{"formula": "alpha-quartz SiO2", "sg": "P3221", "case": "interstitial F next to interstitial H, charge -1, spin 1/2, about C1 symmetry, nucleus: O with 2 Si at 1.60 to 1.62 Å, 2.57 Å from the atom with the most spin, the lower in isotropic coupling's size of 2 such", "xc": "HSE06", "remark": "this charge is never the stable one", "¹⁷O isotropic hyperfine coupling constant [MHz]": -5.95, "¹⁷O dipolar hyperfine coupling T (A∥ = a_iso + 2T) [MHz]": -2.42, "¹⁷O quadrupole coupling constant [MHz]": -5.34, "EFG asymmetry parameter η": 0.25, "Voronoi spin population of the atom [electrons]": 0.012, "Ns↑ − Ns↓ in the atom's PAW sphere [electrons]": 0.001}
{"formula": "monoclinic HfO2", "sg": "P21/c", "case": "Si on Hf's site next to interstitial O, charge -1, spin 1/2, about C1 symmetry, nucleus: O with 1 O at 1.98 Å and 3 Hf at 2.14 to 2.16 Å, with the most spin", "xc": "HSE06", "remark": "this charge is never the stable one", "¹⁷O isotropic hyperfine coupling constant [MHz]": -63.8, "¹⁷O dipolar hyperfine coupling T (A∥ = a_iso + 2T) [MHz]": -77.8, "¹⁷O quadrupole coupling constant [MHz]": -6.06, "EFG asymmetry parameter η": 0.15, "Voronoi spin population of the atom [electrons]": 0.468, "Ns↑ − Ns↓ in the atom's PAW sphere [electrons]": 0.011}